Simulation summary

compound; symmetry; system; method; result
D022 TaGa3; -; -; r2SCAN; "elongation of the equilibrium shape 1.08; flatness of the equilibrium shape 1; share of the equilibrium shape on its main form of face 48.1 %; mean surface energy of the equilibrium shape 1.29 J/m²; formation energy of a 5 nm particle -0.043 eV per atom; sphericity of the equilibrium shape 0.94"
orthorhombic ScHf2Ga3; Imm2; -; r2SCAN; "density 8.98 g/cm³; energy above competing phases 21 meV/atom; cohesive energy 4.82 eV/atom; states at Fermi level 0.62 per eV per atom"
hexagonal Mn3Sn2Ge; P6/mmm; N(i) defect; r2SCAN; "binding energy of one added N atom -1.24 eV; volume that one added N atom takes up 12.3 Å³; change of the cell's net moment with one N atom added 0.58 μB"
hexagonal YCo3B2; P6/mmm; -; r2SCAN; energy of the cheapest swap of two unlike atoms 2.77 eV
tetragonal YIr4B4; P42/n; (1 0 0) surface plane; the study of adsorption in HSE06+D4 (starting from r2SCAN's structures); "adsorption energy of H by HSE06+D4 -0.48 eV; adsorption energy of S by HSE06+D4 -1.61 eV; adsorption energy of H less that of S by HSE06+D4 1.13 eV"
monoclinic Bi4SeS5; C2/m; -; r2SCAN+rVV10; "density 6.33 g/cm³; energy above competing phases 102 meV/atom; cohesive energy 3.15 eV/atom"
monoclinic LuTiTaO6; P21/c; -; r2SCAN; bulk modulus 167 GPa
rhombohedral Sc2CS; R-3m; -; HSE06; calculated band gap 0.22 eV